Computed values

| Formula | Symmetry | System | measured | Theory | Remark | Theoretical Eg (direct) [eV] |
|---|---|---|---|---|---|---|
| sulfohalite (Na₆S₂O₈FCl) | - | - | - | HSE06 | - | 6.688 |
| Sn₃Ge₅S₄Se₄ | - | 2D slab | - | LDA+SOC | - | 0.752 |
| MgCd₂O₃ | P3m1 | under 16 GPa | - | LDA | doubtful: the gap is so narrow that the bands may be crossed or inverted | 0.139 |
| Zr₂SnTiO₈ | I-42m | - | - | HSEsol | - | 3.566 |
| MgHgZnS₃ | P3m1 | biaxially strained by -0.8% in the (0001) plane | - | PBEsol | - | 0.866 |
| ordered In₀.₅Al₀.₅N | P3m1 | uniaxial ε_[0001] = +3%, ε⊥ = 0 | In0.5Al0.5N (alloy, wurtzite, P63mc): optical gap 2.56 eV (film, sputtered on sapphire, degenerate n-type 10^20-10^21 cm-3, Burstein-Moss shifted) | HSE06@PBE | - | 1.614 |
| ScB₃O₆ | C2 | - | - | r²SCAN | - | 5.058 |
| Mg3PSb | P3m1 | at 4 GPa | - | RPBE | - | 0.973 |